* Co [No. 194], cleavage along a (0001) plane doped with In at Co sites, indium sheet concentration 4.78/nm², equivalent to 1 in every 4 primitive planar cells, neutral supercell, split at an interlayer distance of 1.98 Å: r²SCAN+rVV10 on rescaled PBEsol geometries (remark: not checked against measurements) relaxed W_sep (total for the two surfaces) 3.27 J m-2
* Si2N2O [No. 36], (C_N–V_O) defect complex, net charge +1 e: r2SCAN q_Bader(N) for one atom 4.1 Å from the defect center -2.27 e, q_Bader(Si) for one atom 4.2 Å from the defect center 3.13 e, q_Bader(Si) for one atom 4.8 Å from the defect center 3.13 e
* bare tungsten(110), tetrakis(dimethylamido)hafnium adsorbed on a full inhibitor layer of benzenethiol (bound by PhSH → C6H5* + S* + ½ H2; 2.0 per nm²), less one molecule per cell,, lateral cell area 1.48 nm², under 10 Pa of gas: transition-state theory on r²SCAN+rVV10 (remark: not checked against measurements; with estimated vibrations) log10 of the equilibrium fractional coverage of the molecular (non-dissociated) precursor state at 250 °C, ignoring its reactions -2.3
* •Ga≡N3 defect near the Al2O3/Al0.25Ga0.75N(0001) interface, 0.8 Å from the Al2O3/Ga-face Al0.25Ga0.75N(0001) interface (interface 1), on the Al0.25Ga0.75N side: HSE06 (remark: one site in one model; this method failed its lab check on Si and SiC) (+1/0) charge transition level above the VBM of Al0.25Ga0.75N 3.00 eV, CTL (+1/0) depth below the Al0.25Ga0.75N CBM 0.72 eV, E(+1/0) − EV, with EV of amorphous Al2O3 3.22 eV, trap depth below the conduction band of amorphous Al2O3, +1/0 transition 2.22 eV, (0/-1) charge transition level above the VBM of Al0.25Ga0.75N 3.42 eV, CTL (0/-1) depth below the Al0.25Ga0.75N CBM 0.30 eV
* baddeleyite-type HfO2, Os_Hf, net magnetization 3 μB (q = +1), 2 μB (q = 0): HISS (remark: the host also self-traps holes; such barriers missed their lab check, and real ones can be far lower) ΔEb for hole capture, q = 0 (classical, from potential energy curves along the configuration coordinate) 1.41 eV, activation barrier for capture of a hole at charge 0, Marcus model 1.25 eV
* amorphous InGaZnO4 cooled from the melt at 270 K/ps, H atom (of a hydroxyl; nearest O at 0.974 and 1.82 Å; its O has Ga at 1.86 Å (which has 4 O)) at interstitial H (charge -1; as a hydroxyl; nearest metals Ga at 2.2 Å, Ga at 2.3 Å, Ga at 2.6 Å, Zn at 2.7 Å and Ga at 2.8 Å): HSE06 on r²SCAN geometries (remark: such values missed their lab check, which had only other elements; a learned potential made the glass; metals trap two of the electrons, and in HSE06 such forms are almost never as stable as charge +1; includes a lasting rearrangement of the glass) C_Q (e²qQ/h) of ²H 0.265 MHz, EFG asymmetry parameter η 0.12
* ordered PbZr0.5Ti0.5O3 [No. 160], Zn_i, dopant-favourable growth limit, μ_Zn − μ_Zn(elemental) = -0.79 eV: r²SCAN with HSE06 band edges + a polaron self-interaction correction (remark: a lower state may be missing; not checked against measurements) E_f(q = +1, EF = E_VBM) 0.92 eV
* amorphous In-Zn oxide (In:Zn = 1:2), O atom (neighbours Zn at 1.97 Å (which has 4 O), Zn at 2.01 Å (3 O), In at 2.21 Å (5 O), In at 2.27 Å (6 O); 3.26 Å from the defect) at an O vacancy (charge +1; the missing O was bonded to 3 Zn; nearest metals Zn at 1.7 Å, Zn at 1.8 Å, Zn at 2.1 Å, Zn at 2.9 Å and Zn at 3.2 Å): HSE06 on r²SCAN geometries (remark: not checked against measurements; a learned potential made the glass; it may ionize in a larger cell; this form is never the stable one in HSE06) isotropic hyperfine interaction constant of the ¹⁷O nucleus -54.9 MHz, smallest-magnitude principal value of the ¹⁷O hyperfine tensor -46.7 MHz, ¹⁷O hyperfine coupling Ayy (intermediate-magnitude principal value) -47.0 MHz, principal value of A(¹⁷O) with the largest magnitude -71.0 MHz
* gaseous SnEtCl, name: chloro(ethyl)tin: PBE0-D3(BJ)//ωB97X-D3(BJ) (remark: not checked against measurements) vertical IE 8.34 eV, adiabatic ionization energy 7.98 eV, vertical electron affinity 1.09 eV, EA (adiabatic) 1.27 eV, VDE (anion) 1.34 eV
* H2* + Cl* → HCl* + H* on CoSi2 (111), Si-terminated surface: optB88-vdW//rev-vdW-DF2 (remark: the same calculation in rev-vdW-DF2 missed its lab check) transition-state energy relative to the separately adsorbed reactants 1.15 eV
* wurtzite GaN with Gd on 16.7% of the cation sites, (0001) film at +1% biaxial strain, one quasi-random Ga40Gd8N48 cell, uniform polarization reversal through the layered hexagonal structure: r2SCAN (remark: the same calculation in r2SCAN+rVV10 missed its lab check; real films switch at far lower fields) intrinsic coercive field from the maximum slope of the switching path, forward 34.6 MV/cm, intrinsic switching field from the maximum slope of the energy path, backward 34.7 MV/cm
* an O vacancy in amorphous Ga-Zn oxide (Ga:Zn = 5:1): HSE06 (relaxed in HSE06) (remark: a learned potential made the glass; not checked against measurements) standard deviation across samples of the long-range diffusion barrier starting from the lowest-energy site, charge +2 0.24 eV
* single interstitial Ru atom in a-AlN, EF halfway between the valence and conduction band edges: HSE06 on r²SCAN geometries (remark: not checked against measurements; a learned potential made the glass) stable charge state q 0.00 e
* clean (111) surface of aluminum, O atom (in Cl2MoO; bonded to Mo, and to Al of the surface) of the adsorbed product of the step MoO2Cl2 → MoOCl2* + O*, adsorbed at a surface density of 0.91 × 10¹⁴ per cm²: RPBE ΔSCF on r²SCAN+rVV10 geometries (remark: not checked against measurements; the product may have lower forms) chemical shift of the oxygen 1s binding energy relative to oxygen bonded to molybdenum in MoO2Cl2 vapour, corrected by adding the work function of the adsorbate-free surface -3.97 eV
* wurtzite AlN with Ca on 8.33% of the cation sites and Hf on 8.33% of the cation sites, (0001) film at -1% biaxial strain, one quasi-random Al40Ca4Hf4N48 cell: LDA (remark: the same calculation in HSE06 missed its lab check) calculated energy gap (counting any defect levels) 2.4 eV
* α-Al2O3 [R-3c], Ru on Al's site, net spin 1 μB at charge -4 and 0 μB at charge -5: HISS (remark: one charge is never the lowest (negative U); an unsure charge correction; this method missed its lab check) (4−/5−) level relative to the valence band maximum 8.36 eV, (4−/5−) level's depth below the conduction band minimum 1.09 eV
* amorphous SiBCN with 8 at.% H (Si28B24N54C8H10 model), reaction Si-C + H2 → Si-H + H-C of one molecule with one Si-C bond, at a typical Si–C linkage of 1.9 Å, target Si bonded to 3 N and 1 C, leaving C to 2 B and 2 Si, with Si–C–X angles of 99°, 107° and 119°: rev-vdW-DF2 on r²SCAN+rVV10 geometries (remark: the same calculation in r2SCAN+rVV10 missed its lab check on reaction energies; the glass is a bond-switching model; this glass's gap and easiest reactions may be those of defects) energy of reaction from the separated gas molecule and glass, negative when energetically favored 0.62 eV
* CH3CH(CH3)O* → CH3C(CH3)O* + H* on N/Ti-terminated TiN(100): RPBE//rev-vdW-DF2 (remark: not checked against measurements) energy of reaction with all species adsorbed separately 1.56 eV
* polar orthorhombic ZrO2, As_O, Wyckoff site 4a, neighbours Zr: 3, O: 1, mean distance 2.23 Å, each chemical potential equal to the energy per atom of the pure element: HSE06 (remark: not checked against measurements) E_form (EF at midgap) 8.43 eV, defect charge state q (EF at midgap) 1 e, E_f(q = +3, EF = E_VBM) 0.32 eV, E_f(q = +1, EF = E_VBM) 5.67 eV, E_f(q = -1, EF = E_VBM) 12.23 eV
* 4H-SiC [No. 186], Ni_i, μi = μi(pure element) for every species: rev-vdW-DF2 with HSE06 band edges (remark: a lower state may be missing; not checked against measurements) E_form (EF at midgap) 3.74 eV, defect charge state q (EF at midgap) 0.00 e
* freestanding GaN thin film with (10-10) orientation and 6 cation layers derived from the wurtzite structure (P63mc), 2×1 supercell, 2 H2O adsorbed on each surface per 33 Å² cell: PBEsol on r²SCAN+rVV10 geometries (remark: not checked against measurements; sensitive to the arrangement of H) absolute vacuum-level difference between the two surfaces 0.00 eV
* polar orthorhombic (Pca21) Hf0.5Zr0.5O2 with Mg on 3.12% of the cation sites and compensating vacancies on 1.56% of the O sites, (111) film at -3% biaxial strain, one quasi-random Zr16Hf15MgO63 cell, uniform polarization reversal with oxygen crossing the cation planes, through Pbcm: r²SCAN+rVV10 VTS per cation 31.91 Å3, calculated energy gap (at the transition state) 4.0 eV
* dried non-crystalline SiO2 featuring exposed, strained Si sites and free OH groups at an areal density of 1.4 nm⁻², reaction BuSH → SBu* + H* (by S-H scission, opening one of the surface's Si-O bonds; BuSH = butanethiol), lateral cell area: 1.45 nm²: r²SCAN+rVV10 (remark: not checked against measurements; one patch of a glass that a learned potential made; the slab has a lower form) ΔE, separated reactants → adsorbed products -2.00 eV
* (110) surface of CuCl, ligand transfer Cl* + CF3COOH → CF3COO* + HCl, which hands CF3COO to a top Cu atom (originally bonded to 3 Cl), lateral cell area of 1.60 nm²: ωB97M-V//r²SCAN+rVV10 (remark: not checked against measurements; the ligand ends on another atom; the whole slab distorted, so it may not be the real surface) net reaction energy including product desorption, relative to the separated reactants 0.83 eV